Computed values

According to r2SCAN+rVV10, a w-Al0.67Sc0.33N(0001) capacitor (Mo(110) electrodes, shorted, V = 0) (8 cation planes thick, ordered alloy with zigzag chains of the rarer cation, bcc Mo strained to fit the film, abrupt single-domain model, with 1 N added for each outermost cation at its top interface, polarized away from the top interface, at the interface that the polarization points away from) (remark: not checked against measurements; an electrode reconstructed) has an areal density of Sc(film)–Mo(electrode) contacts of 10.9 per nm², a smallest interatomic separation between film-side Sc and electrode-side Mo of 3.15 Å and a mean contact distance d(Sc_film–Mo_electrode) of 3.38 Å. At the r2SCAN+rVV10 level, a w-Al0.86Sc0.14N(0001) capacitor (Mo(111) electrodes, shorted, V = 0) (8 cation planes thick, ordered alloy with zigzag chains of the rarer cation, bcc Mo strained to fit the film, abrupt single-domain model, at the interface that the polarization points away from) (remark: not checked against measurements; the electrode is strained by up to 5.8%) shows an areal density of Sc(film)–Mo(electrode) contacts of 6.6 per nm², a smallest interatomic separation between film-side Sc and electrode-side Mo of 3.00 Å and a mean contact distance d(Sc_film–Mo_electrode) of 3.35 Å.